DFT results

| Compound | Space group | Functional | Result |
|---|---|---|---|
| Ca2AgZn16 | R3m | r2SCAN | ΔHf -0.20 eV atom⁻¹ |
| AgCuZrSe3 | P2_1/m | r2SCAN shifted to the HSE06 gap | long-wavelength limit of the optical refractive index n∞ 3.22; electronic contribution to the dielectric constant 10.4; n at 589 nm 4.08; Δn(λ → ∞) 0.348; birefringence Δn at 589 nm 0.282; direct-transition absorption onset at α = 1 × 10⁴ cm⁻¹ 1.34 eV |
| NiPu2ZrS5 | Cmc21 | HSE06 | calculated smallest direct band-gap energy Eg,dir 0.37 eV |
| CuMo6Te6 | C2/m | r2SCAN+rVV10 | plasma energy ħω_p 1.35 eV; √⟨v_F²⟩ 2.20 ×10⁵ m/s; electrical resistivity times electron MFP 66.1 ×10⁻¹⁶ Ω m²; lowest plasma frequency ωp 0.84 eV; maximum Drude plasma frequency 1.69 eV; figure of merit ρλ along the optimal transport axis 48.9 ×10⁻¹⁶ Ω m² |